Simulation summary

Q: What does GGA-PBEsol give for the (112̄0) facet of Al₂BP₂As (space group P3m1) (thickness t = 3.7 Å)?
A: The conduction band minimum below the vacuum level is 4.08 eV.

Task: estimate the HSE06+D3 result for a sheet of TiSn3S3Se5 (space group Pm) (1 layer) (remark: doubtful).
Answer: conduction band minimum below the vacuum level 5.74 eV

Task: estimate the GGA-PBEsol result for the (1 1 0) facet of RuOsTe₄ (space group P2/m) (thickness t = 9.6 Å).
Answer: conduction band minimum below the vacuum level 4.41 eV

Q: What does GGA-PBEsol give for the (1 1 0) facet of ordered Ge₀.₇₅Si₀.₂₅ (space group I4̄2d) (d_slab = 11.9 Å, hydrogen termination)?
A: The conduction band minimum below the vacuum level is 3.45 eV.

Task: estimate the r2SCAN+D3(BJ)-ATM+SOC result for the (1 0 0) facet of stannite CuZn₂InS₄ (space group I4̄2m) (thickness t = 8.1 Å).
Answer: conduction band minimum below the vacuum level 3.62 eV

Q: What does GGA-PBEsol give for the (112̄0) facet of ordered Mg₀.₈Cd₀.₂Te (space group R3m) (thickness t = 9.1 Å)?
A: The conduction band minimum below the vacuum level is 3.51 eV.

Task: estimate the r²SCAN result for the (101̄1) facet of Li₂CaAg₂As₂ (space group R3̄m) (thickness t = 11.2 Å).
Answer: conduction band minimum below the vacuum level 3.23 eV

Q: What does LDA give for a two-dimensional crystal of cadmium chloride (space group R3̄m) (3-layer-thick film)?
A: The conduction band minimum below the vacuum level is 4.72 eV.

Task: estimate the HISS result for the (101) surface of Zr2N2O (space group I4/mmm) (11.3 Å film).
Answer: conduction band minimum below the vacuum level 2.18 eV

Task: estimate the HSE result for the (101̄0) facet of SrSn₂Se₃ (space group P3̄m1) (thickness t = 14.8 Å).
Answer: conduction band minimum below the vacuum level 3.91 eV

Q: What does LDA give for the (1 0 0) facet of Cd₂HgSSe₂ (space group I4̄m2) (thickness t = 8.5 Å)?
A: The conduction band minimum below the vacuum level is 4.87 eV.

Q: What does HISS give for a two-dimensional crystal of PtSn₂Nb₂S₁₀ (space group Cm) (2-layer-thick film)?
A: The conduction band minimum below the vacuum level is 5.71 eV.

Task: estimate the GGA-PBEsol result for the (010) surface of TaNbO5 (space group P21/m) (5.7 Å film).
Answer: conduction band minimum below the vacuum level 3.92 eV

Q: What does GGA-PBEsol give for the (1 0 0) facet of Mg₂CdZnO₄ (space group I4̄2m) (thickness t = 9.4 Å)?
A: The conduction band minimum below the vacuum level is 5.92 eV.

Q: What does LDA give for a two-dimensional crystal of ZrTeSe₄ (space group P2/m) (2-layer-thick film)?
A: The conduction band minimum below the vacuum level is 4.95 eV.

Task: estimate the LDA result for a sheet of WMoO6 (space group Pm) (1 layer) (remark: doubtful).
Answer: conduction band minimum below the vacuum level 7.83 eV

Task: estimate the PBEsol+D3(BJ) result for the (110) surface of LaSO (space group Cmce) (5.4 Å film).
Answer: conduction band minimum below the vacuum level 1.70 eV

Q: What does r²SCAN give for the (1 0 0) facet of SrGeOSe₂ (space group P2₁2₁2₁) (thickness t = 7.0 Å)?
A: The conduction band minimum below the vacuum level is 2.94 eV.

Q: What does LDA give for the (1 0 0) facet of CaB₂C₂ (space group I4/mcm) (thickness t = 10.7 Å)?
A: The conduction band minimum below the vacuum level is 4.19 eV.

Task: estimate the HISS result for the (112̄0) facet of LaPbSbO₆ (space group P312) (thickness t = 5.5 Å).
Answer: conduction band minimum below the vacuum level 4.54 eV

Task: estimate the GGA-PBEsol result for the (112̄0) facet of Y₂AuCuSi₂ (space group P6̄m2) (thickness t = 4.2 Å).
Answer: conduction band minimum below the vacuum level 3.86 eV

Task: estimate the HSE result for the (0 1 0) facet of Ca₃Cu₂O₅ (space group Immm) (thickness t = 3.8 Å) (remark: doubtful: this k-mesh is coarse for a metal).
Answer: conduction band minimum below the vacuum level 4.00 eV

Task: estimate the HSE result for a (101̄0) thin film of LiLaAg₂P₂ (around 15 Å in thickness, indices relative to the ordered structure's axes).
Answer: conduction band minimum below the vacuum level 4.26 eV

Task: estimate the GGA-PBEsol result for the (0001) facet of ilmenite zinc metastannate (thickness t = 14.0 Å).
Answer: conduction band minimum below the vacuum level 5.13 eV